HSE06 run on Au in Fm-3m, (10-11) surface, 12.1 Å film finished: electronic density of states near the Fermi level (within about 0.2 eV) = 0.238 states/eV per atom
vdW-DF3-opt1 run on YScPd2Ga2 in P-3m1 finished: electronic density of states near the Fermi level (within about 0.2 eV) = 0.597 states/eV per atom
rVV10 run on Ni5SiSe2 in I4/mmm finished: electronic density of states near the Fermi level (within about 0.2 eV) = 0.593 states/eV per atom, isotropic shear modulus μ (Hill approximation) = 40.74 GPa, Hill-averaged Young's modulus = 100.3 GPa, stiffness matrix element C11 = 162.8 GPa, stiffness matrix element C12 = 39.57 GPa, stiffness matrix element C13 = 31.71 GPa
mBEEF run on (11-20)-oriented La6Co2Ni surface in P-31m, 10.3 Å slab finished: electronic density of states near the Fermi level (within about 0.2 eV) = 0.957 states/eV per atom
PBEsol run on (101)-oriented V4Fe5Ga surface in P4/mmm, 8.4 Å slab (remark: doubtful) finished: electronic density of states near the Fermi level (within about 0.2 eV) = 0.932 states/eV per atom, degree of spin polarisation around E_F = 8.76 %, highest spin magnetic moment among all atomic sites = 1.910 μ_B
PBEsol run on (100)-oriented RuIr2Co surface in I4/mmm, 5.6 Å slab (remark: doubtful) finished: electronic density of states near the Fermi level (within about 0.2 eV) = 1.566 states/eV per atom
HSE06 run on Ti6SnSb2, (10-10) film, about 12 Å thick (on the ordered crystal's own axes), with Ta for the outermost Ti finished: electronic density of states near the Fermi level (within about 0.2 eV) = 0.482 states/eV per atom
HSE06 run on Ti3Fe2Pd, (110) slab, around 8 Å in thickness, indices relative to the ordered structure's axes, outermost Fe exchanged for Ru finished: electronic density of states near the Fermi level (within about 0.2 eV) = 0.524 states/eV per atom
r2SCAN run on VW2 in I4/mmm finished: electronic density of states near the Fermi level (within about 0.2 eV) = 0.444 states/eV per atom, average Fermi velocity = 6.852 10⁵ m/s
WC run on Nb6NiCu in I4/mmm, (100) surface, 6.9 Å film finished: electronic density of states near the Fermi level (within about 0.2 eV) = 1.209 states/eV per atom
HSE06 run on (001)-oriented Ti4NiAl7 surface in Immm, 18.0 Å slab finished: electronic density of states near the Fermi level (within about 0.2 eV) = 0.391 states/eV per atom
HSE06+D3(BJ) run on IrSnS4 in C2/m, two-dimensional crystal, 2-layer slab finished: electronic density of states near the Fermi level (within about 0.2 eV) = 0.447 states/eV per atom
HSE06 run on (11-20)-oriented V3CrAl2C2 surface in P3m1, 4.3 Å slab finished: electronic density of states near the Fermi level (within about 0.2 eV) = 0.282 states/eV per atom
r2SCAN run on (010)-oriented Zr5TiZn6 surface in Cmmm, 13.8 Å slab finished: electronic density of states near the Fermi level (within about 0.2 eV) = 0.601 states/eV per atom
PBEsol run on (001)-oriented γ-MoNi3 surface, 13.2 Å slab finished: electronic density of states near the Fermi level (within about 0.2 eV) = 0.804 states/eV per atom
PBEsol run on Sr2Pt4Si3 in I-4m2, (100) surface, 4.1 Å film finished: electronic density of states near the Fermi level (within about 0.2 eV) = 0.526 states/eV per atom
PBEsol run on (001)-oriented YPdAl surface in Pnma, 15.3 Å slab finished: electronic density of states near the Fermi level (within about 0.2 eV) = 0.642 states/eV per atom
HISS run on (001)-oriented Ti5VRh6 surface in Immm, 12.1 Å slab finished: electronic density of states near the Fermi level (within about 0.2 eV) = 0.482 states/eV per atom
HSEsol run on (101)-oriented Pd4AuCu surface in P4/mmm, 10.7 Å slab finished: electronic density of states near the Fermi level (within about 0.2 eV) = 0.610 states/eV per atom
PBEsol run on (100)-oriented Fe2Pt3 surface in Fdd2, 4.6 Å slab finished: electronic density of states near the Fermi level (within about 0.2 eV) = 0.935 states/eV per atom, degree of spin polarisation around E_F = -52.74 %, highest spin magnetic moment among all atomic sites = 3.146 μ_B
PBEsol run on (001)-oriented LaNiAu2 surface in Cmcm, 3.7 Å slab finished: electronic density of states near the Fermi level (within about 0.2 eV) = 0.696 states/eV per atom
HSE06 run on RuIrCu, (101) slab, approximately 10 Å thick, with Ni on the outermost Cu sites finished: electronic density of states near the Fermi level (within about 0.2 eV) = 0.697 states/eV per atom
r2SCAN run on (010)-oriented Ti3V2C5 surface in C2/m, 6.3 Å slab finished: electronic density of states near the Fermi level (within about 0.2 eV) = 0.293 states/eV per atom
optPBE-vdW run on ZrCuGeAs in P4/nmm finished: electronic density of states near the Fermi level (within about 0.2 eV) = 0.159 states/eV per atom